{"compound": "tungsten selenide (WSe2)", "system": "struck Se lattice atom, 2H, 3-fold W-coordinated, 168 atoms at 0 K, r2SCAN+rVV10 cell, knock-on direction ~3° off [11-20], 47° off a bond direction, 0.2 Å miss distance to the Se atom 3.3 Å downstream, E_PKA = 29.7 eV, one trajectory", "method": "r2SCAN molecular dynamics", "distance of the struck atom from its site (at 60.79 fs) [Å]": 2.50, "distance of the struck atom from its site (at 91.85 fs) [Å]": 2.94, "distance of the struck atom from its site (at 141.93 fs) [Å]": 2.76, "distance of the struck atom from its site (at 206.41 fs) [Å]": 2.30, "distance of the struck atom from its site (at 308.83 fs) [Å]": 3.73, "distance of the struck atom from its site (at 465.91 fs) [Å]": 3.09}
{"compound": "[ReO3(C2H4O2)(OH)] in water", "system": "distorted trigonal bipyramidal, singlet, ligand bound by 1 carboxyl O, protonated at carboxyl O; ligand, in any protonation state: acetate", "method": "B3LYP-D4/C-PCM with no outer waters", "highest harmonic wavenumber [cm-1]": 3686}